* C10H10Br2N2Pd (space group C2/m): rVV10 theoretical band-gap energy 1.77 eV
* Cd2Fe3B2 (space group Cmmm): MACE-MPA-0 (machine-learned potential) incompressibility 116 GPa
* GaMgCo2Ir2Ti2 (space group P-4m2): PBEsol+DMFT largest local d moment surviving at long times in the paramagnet 0.476 Bohr magnetons, largest instantaneous d-shell moment m_inst 1.565 Bohr magnetons, mass enhancement m*/m 1.722
* MgScPd2 (space group Cmmm): PET-MAD-S 1.6 (machine-learned potential) lowest zone-centre optic mode frequency (negative when imaginary) 75.57 1/cm